Computed values

compound	case	method	remark	log10 of the rate of crossing the barrier in s⁻¹ (from the gas at 1 Torr, per free site, 25 °C)	log10 of the rate of crossing the barrier in s⁻¹ (from the gas at 1 Torr, per free site, 250 °C)	log10 of the rate of crossing the barrier in s⁻¹ (from the gas at 1 Torr, per free site, 600 °C)
Si(100)-(2×1) slab fully Cl-capped at the dimers, one Cl per dimer atom	etch step (*Si)2(*SiCl)Si• + BCl3(g) → (*Si)2(*SiCl)SiCl + BCl2(g) (the dangling bond taking Cl from BCl3), 1.18 nm² surface cell	transition-state theory on RPBE//r²SCAN+rVV10	r2SCAN+rVV10 missed its lab check on barriers; semilocal DFT tends to lower or remove radicals' barriers; the products lie above the transition state	-20.8	-10.8	-5.3